When TaF$_4$(ads) on nitrogen-terminated ε-TaN(10-11) is calculated with detailed balance with unit sticking on rev-vdW-DF2 (remark: this method missed its lab check on binding energies), the log10(k$_{des}$/s⁻¹) at 200 °C is -27.8, the log10(k$_{des}$/s⁻¹) at 300 °C is -19.8 and the log10(k$_{des}$/s⁻¹) at 400 °C is -14.1.
We ran CCSD(T) with measured sublimation enthalpies on the reaction Ru(CH2CHCH2)2(cod)(g) + 3 CH3CH2OH(g) → Ru(s) + 14/3 CH3CHCH2(g) + 3 CH3CHO(g) (cod: 1,5-cyclooctadiene) and found that its change in enthalpy on reaction, ΔH, at 298 K is 1.00 eV.
When a surface Si atom (bonded to 2 Si and 4 Ti, and to Zr of the adsorbate; 0.1 Å below the adsorbate-free surface's top heavy atom; one of 2 alike) beside intact adsorbed ZrCl4 on bare (001) surface of C54-TiSi$_2$ (coverage 0.64 per nm²) is calculated with RPBE ΔSCF on r2SCAN+rVV10 geometries (remark: its lab check passed, but had no case like this; the thin slab distorts; the surface is metastable, as it has a lower form; partly dissociated, with a bond stretched by over 18%), the Si 2p3/2 binding energy (referenced to the Fermi level, calibrated to one measured line) is 99.00 eV and the E$_B$(Si 2p3/2) − E$_B$(substrate Si 2p3/2) is -0.08 eV.
When Mg-doped polar orthorhombic ZrO$_2$ (Pca2₁) with Mg on 6.25% of cation sites and charge-compensating vacancies on 3.12% of O sites (stress-free, one quasi-random Zr30Mg2O62 cell, uniform polarization reversal with oxygen crossing the cation planes, through Pbcm) is calculated with r2SCAN meta-GGA (remark: the same calculation in r2SCAN+rVV10 missed its lab check; real films switch at far lower fields), the E$_c$,int from the path's maximum slope, forward direction is 21.9 MV/cm and the intrinsic coercive field for backward switching, from the steepest slope of the energy path is 12.9 MV/cm.